Computed values

compound  space group  system  theory  result
CuAu-ordered GaAs<sub>0.5</sub>P<sub>0.5</sub>  -  conduction-band electrons  HSE06 with spin–orbit coupling  highest power factor over relaxation time (300 K) 19 ×10¹⁰ W/(m K² s); highest power factor over relaxation time (600 K) 66 ×10¹⁰ W/(m K² s); highest power factor over relaxation time (900 K) 130 ×10¹⁰ W/(m K² s)
Au<sub>3</sub>CsS<sub>2</sub>  P-3m1  conduction-band electrons  r²SCAN with spin–orbit coupling  Seebeck coefficient at 600 K (doping 1e+18 per cm³) -574 μV/K; Seebeck coefficient at 600 K (doping 1e+19 per cm³) -382 μV/K; Seebeck coefficient at 600 K (doping 1e+20 per cm³) -216 μV/K; Seebeck coefficient at 600 K (doping 1e+21 per cm³) -98 μV/K
TbCl2F  C2/c  holes  DFT-HSE06  Seebeck coefficient at 900 K (doping 1e+18 per cm³) 812 μV/K; Seebeck coefficient at 900 K (doping 1e+19 per cm³) 614 μV/K; Seebeck coefficient at 900 K (doping 1e+20 per cm³) 416 μV/K; Seebeck coefficient at 900 K (doping 1e+21 per cm³) 221 μV/K
ZnCu<sub>2</sub>CaBa<sub>2</sub>O<sub>6</sub>  P4/mmm  at 300 K  DFT-r2SCAN  cubic forces at classical thermal displacements percent of harmonic 22; four phonon percent of heat carrying phonons scattering 11; tunnelling percent of conductivity 9